{"compound": "an extra Li atom in amorphous TiO2", "system": "charge +1, Fermi level at mid-gap, mean over cells' lowest sites", "method": "DFT-r2SCAN", "remark": "not checked against measurements; a learned potential made the glass", "solution energy (against bulk Li) [eV]": -3.79, "solution energy (against a free Li atom) [eV]": -5.37}
{"compound": "low-density a-SiO2", "system": "one H2O molecule, energetically preferred site in one glass model, centered 3.02 Å from the nearest atom of the unperturbed network, closest approach H–O at 2.21 Å", "method": "rev-vdW-DF2 on r²SCAN+rVV10 geometries", "remark": "not checked against measurements; the glass is a bond-switching model", "solution energy (from the free gas, negative if bound) [eV]": -0.46}
{"compound": "NiAl", "space_group": "Pm-3m", "system": "Au on Ni's site", "method": "DFT-r2SCAN", "remark": "not checked against measurements", "solution energy (against bulk Au and bulk Ni) [eV]": 1.17}
{"compound": "vanadium disilicide", "space_group": "No. 180", "system": "H bound to the Si vacancy, H coordinated by 2 V and 1 Si, vacancy formation energy included, H referenced to H2 gas and removed Si to elemental Si", "method": "DFT-r2SCAN", "remark": "not checked against measurements", "solution energy (without zero-point energy) [eV]": 2.14, "solution energy (with zero-point energy) [eV]": 2.17}